* Cu2HfSe2Te in P-1, As substituting for Se (next to 3 Cu and 1 Hf), 1 in 8: PET-OMat-S (machine-learned potential) substitutional energy 1.57 eV
* Ag in Fm-3m, In substituting for Ag, 1 in 27: r²SCAN substitutional energy -0.15 eV